Calculated properties

Si<sub>3</sub>Ge in the P-4m2 structure with 0.521% substitution of Si by Bi (1.9×10²⁰ cm⁻³), ordered alloy, periodic array of neutral dopants, site beside 2 Si and 2 Ge, at the undoped r2SCAN lattice, site symmetry mm2, no spin-orbit coupling | TASK on r2SCAN geometries (remark: the same calculation in HSE06 missed its lab check; another form is close in energy, and other methods may prefer it) | Drude effective mass in the c direction of the dopant-free host with the same number of electrons in rigid bands: 0.290 mₑ | optical effective mass for E ⊥ c (pure host, rigid bands, equal electron count): 0.611 mₑ
InAlP<sub>2</sub> in the P-4m2 structure with 6.25% substitution of In by Be (6.8×10²⁰ cm⁻³), ordered alloy, periodic array of neutral dopants, at the undoped r2SCAN lattice, no spin-orbit coupling | LAK on r2SCAN geometries (remark: the same calculation in HSE06 missed its lab check) | optical effective mass along c of the undoped host in the rigid-band approximation at the same hole concentration: 0.775 mₑ | Drude optical mass transverse to c for the rigid valence bands of the undoped host with the same number of holes: 0.668 mₑ
vanadium-doped 2H-WSe<sub>2</sub> (P63/mmc) at a doping concentration of 2.0×10²¹ cm⁻³ (12.5% of W sites), bulk layered crystal, periodic array of neutral dopants, at the undoped r2SCAN+rVV10 lattice, no spin-orbit coupling | LAK on r2SCAN+rVV10 geometries (remark: the same calculation in HSE06 missed its lab check) | optical effective mass along c of the undoped host in the rigid-band approximation at the same hole concentration: 1.44 mₑ | Drude optical mass transverse to c for the rigid valence bands of the undoped host with the same number of holes: 0.738 mₑ
HfS<sub>2</sub> (P-3m1) with 5.56% of the S sites occupied by N (1.7×10²¹ cm⁻³), bulk layered crystal, periodic array of neutral dopants, at the undoped r2SCAN+rVV10 lattice, no spin-orbit coupling | LAK on r2SCAN+rVV10 geometries (remark: the same calculation in HSE06 missed its lab check) | optical effective mass along c of the undoped host in the rigid-band approximation at the same hole concentration: 0.611 mₑ | Drude optical mass transverse to c for the rigid valence bands of the undoped host with the same number of holes: 1.26 mₑ